| compound | symmetry | theory | result |
|---|---|---|---|
| Th2OsAg | P21/m | DFT (r2SCAN) | electronic DOS at the Fermi energy 0.61 per eV per atom |
| C20H36BrCuN4 | I-4m2 | r2SCAN+rVV10 | volume 10.1 Å³ per atom |
| TiPd6Cu | P4/mmm | DFT (r2SCAN) | shear elastic modulus 63.0 GPa; E 170 GPa; transverse contraction ratio 0.35; density ρ 10.7 g/cc; K 186 GPa; universal anisotropy factor AU 1.5 |
| NiPd(BO3)2 | R-3 | r2SCAN+U | number of electrons in occupied 2p states per O atom 4.9; DOS-weighted average of E − E_VBM over occupied O 2p states -3.61 eV |
| Zr6NiSi2 | P-62m | DFT (r2SCAN) | ε1 at 633 nm 1.3; imaginary part of the dielectric constant at a wavelength of 633 nm 18 |
| AcMn3Cr4O12 | Im-3 | r2SCAN+U | absolute value of the spin moment μS at the Mn site (SOC included) 3.39 Bohr magnetons; absolute value of the spin moment μS at the Cr site (SOC included) 2.38 Bohr magnetons |
| Al5Si | Cmmm | DFT (r2SCAN) | average Bader charge of Al 0.33 e; average Bader charge of Si -1.66 e |
| Zr5B6 | Cmmm | DFT (r2SCAN) | average Bader charge of Zr 1.37 e; average Bader charge of B -1.14 e |
| Cs3CaMg2Cl9 | P-3m1 | r2SCAN+rVV10 | Mg NQCC (absolute value) 0.157 MHz; highest NQR transition frequency for Mg 0.047 MHz |
| MgGa2SiAs4 | I-42m | DFT (r2SCAN) | Ga NQCC (absolute value) 3.94 MHz; highest NQR transition frequency for Ga 1.97 MHz; Vzz at the Si nucleus -0.185 ×10²¹ V/m²; EFG asymmetry parameter η at the Si site 0.00; Vzz at the As nucleus -15.9 ×10²¹ V/m²; EFG asymmetry parameter η at the As site 0.44 |
| Sr4LaMn5O15 | C2/m | r2SCAN+U | calculated band-gap energy 0.28 eV |
| FePd14Zn | Amm2 | DFT (r2SCAN) | E_f -0.11 eV atom⁻¹ |
| LaCeOs2P2O2 | P4mm | DFT (r2SCAN) | number of electrons in occupied 5d states per La atom 1.4; occupied La 5d band center relative to the Fermi level -4.30 eV; number of electrons in occupied 4f states per La atom 0.2; occupied La 4f band center relative to the Fermi level -3.35 eV; number of electrons in occupied 5d states per Ce atom 1.5; occupied Ce 5d band center relative to the Fermi level -4.42 eV |
| RhZn2 | Fddd | DFT (r2SCAN) | reflectance at 450 nm 48 %; reflectance at 550 nm 55 %; reflectance at 633 nm 56 %; reflectance at 650 nm 55 % |
| LaFe6Al6 | Immm | DFT (r2SCAN) | shortest Fe–Fe bond length 2.49 angstrom; NN Fe–Al separation 2.55 angstrom; shortest Al–Al bond length 2.62 angstrom; NN La–Al separation 3.00 angstrom |
| NaAg2TeCl8 | P2/m | r2SCAN+rVV10 | calculated width of the forbidden gap in the insulating spin sub-band 1.75 eV |